[PBEsol] Sc₄P₃N (space group Pm3̄m): Debye temperature (elastic) = 600.8 K
[r2SCAN] Ti₂CrCo (space group Fm3̄m) (remark: doubtful): Debye temperature (elastic) = 428.1 K
[r2SCAN] TaMoN₂ (space group P2): Debye temperature (elastic) = 613.4 K
[PBEsol] NbRuGe (space group P6̄m2): Debye temperature (elastic) = 416.7 K
[PBEsol] MgCd₂ZnSe₄ (space group P3m1): Debye temperature (elastic) = 204.1 K
[PET-OMat-S (machine-learned potential)] Zr₂Ti₂CuAg (space group P4mm): Debye temperature (elastic) = 284.9 K
[PBEsol] Cs2RbMnO4 (space group Imm2): Debye temperature (elastic) = 189.3 K
[PBEsol] FeNb₂O₆ (space group C2/m): Debye temperature (elastic) = 442.2 K
[r2SCAN] AuInTe₄ (space group P1̄): Debye temperature (elastic) = 154.0 K
[PBEsol] Ba₆NO₃F₂ (space group C2/m): Debye temperature (elastic) = 273.1 K
[PET-OMat-S (machine-learned potential)] Dy₂IrRu₃Si₄ (space group C222): Debye temperature (elastic) = 395.9 K
[PET-MAD-S 1.6 (machine-learned potential)] Ca₂MgZnN (space group P4/mmm): Debye temperature (elastic) = 419.7 K